With ωB97M-V//ωB97X-D3(BJ), we obtain for the gas-phase ion-pair formation e⁻ + GeMe2(NH2) → GeMe2⁺ + NH2⁻ + e⁻ (remark: not checked against measurements) a 0 K thermochemical limit for the reaction of 9.64 eV.

With r²SCAN, we obtain for amorphous indium zinc oxide (1:3 In:Zn) with one O replaced by N (charge q = -1, nitride species, bond distances in Å: N-Zn 1.98, N-In 2.09, N-In 2.11, N-In 2.28) (remark: a learned potential made the glass) a highest harmonic wavenumber of the defect with the host atoms frozen of 619 cm^-1 and a Bader effective charge of that N of -1.49 e.

With rev-vdW-DF2, we obtain for B_Ti in C49-TiSi2(021) (Si termination, site depth 1.3 Å) (axes a < c < b, B relaxes off the site) (remark: this method missed its lab check on pure metals; the real surface would probably be partly covered by its own adatoms; a host atom moved far off its site; metastable, as a structure with a displaced host atom lies lower; reference state: a host atom moved far off its site) an impurity segregation energy, E(this site) − E(same site type 4.5 Å deep) of -0.78 eV.

Calculations on the aqueous equilibrium [NbO(OH)3(H2O)2] + C5H8O2 ⇌ [NbO(C5H7O2)(OH)2(H2O)] + 2 H2O (ligand, in any protonation state: acetylacetonate) with r²SCAN-D4/SMD//B3LYP-D4 with no outer waters (remark: not checked against measurements, and ωB97M-V/SMD's mean absolute error on binding constants is 8.1 log units) yield a logarithm of the equilibrium constant (log_10 K) at 25 °C of 8.7.

Calculations on iron (Fe) (Im-3m, No. 229) (tensile axis ∥ [111], all other σij = 0) with r²SCAN (remark: functionals differ widely for this metal) yield a tensile stress (true) at 1% extension of 2.57 GPa, a tensile stress (true) at 2.5% extension of 6.01 GPa, a tensile stress (true) at 5% extension of 10.4 GPa, a tensile stress (true) at 7.5% extension of 13.4 GPa, a tensile stress (true) at 10% extension of 16.3 GPa and a tensile stress (true) at 12.5% extension of 18.8 GPa.

With CCSD(T)//PBE0-D3(BJ), we obtain for the gas-phase reaction HfCp(NMe2)3 + NH3 → HfCp(NH2)(NMe2)2 + HNMe2 (remark: not checked against measurements; the barrier from the reactants' complex may be much higher) a single-step enthalpy barrier at 298 K from separated reactants of 30.0 kJ/mol.

With harmonic transition-state theory on optB88-vdW//rev-vdW-DF2, we obtain for the reaction Si(CH3)(OC(CH3)(CHC(CH3)(O)))* → acac* + SiCH3* on Co(0001) (acac: acetylacetonate) (remark: the same calculation in rev-vdW-DF2 missed its lab check on barriers) a log10(k1/s⁻¹), forward step, T = 200 °C of 6.3, a log10(k1/s⁻¹), forward step, T = 300 °C of 7.4, a log10(k1/s⁻¹), forward step, T = 400 °C of 8.2 and a log10 of the reverse rate coefficient in s⁻¹ per surface site at 300 °C, for unit coverages of the reacting species of 8.8.

With rev-vdW-DF2, we obtain for the H2O + F → HF + OH reaction with all species adsorbed on W(110) (remark: this method missed its lab check; a lower minimum lies just before the saddle) a transition-state energy relative to the separately adsorbed reactants of 0.47 eV.

Calculations on interstitial F in beta-MoSi2 (P6222) with HSE06 (remark: a lower state may be missing; a further charge may be stable; this method missed its lab check) yield a maximum stable charge state of 1 e and a lowest charge state that is stable of -1 e.

With r²SCAN + SOC + Boltzmann transport with a constant mean free path, we obtain for AlPtZr (P-62c, No. 190) (after r2SCAN structural relaxation) (remark: the same calculation in r2SCAN missed its lab check; so anisotropic that a polycrystal's value can lie far from the mean) a single-band carrier concentration at 295 K from the absolute value of the mean RH of 0.870 ×10²² cm⁻³ and a Hall mobility per nm of mean free path at 295 K of 2.03 cm²/Vs.

With LDA, we obtain for wurtzite AlN doped with 25% Sc on the cation sites (0 GPa, Al36Sc12N48 quasirandom supercell, single configuration) a cell length a of 3.203 Å and a lattice constant c of 4.941 Å.

With r²SCAN+rVV10, we obtain for a surface In atom (bonded to 2 F and 4 O; 2.1 Å below the surface's top heavy atom; one of 7 alike) of fluorinated bixbyite In2O3(111) surface (10.1 F/nm²) (remark: one of several forms of this termination) a shortest In-F bond distance of 2.15 Å, a longest In–F bond length of 2.16 Å, a shortest In-O bond distance of 2.17 Å and a longest In–O bond length of 2.28 Å.